HSE06 run on TiMg2O4 [Imma], pressure: 16 GPa finished: calculated electronic band gap = 5.24 eV
TASK run on Al7GaP2As6 [Pm], +2% (100) biaxial strain finished: calculated minimum vertical band gap = 2.173 eV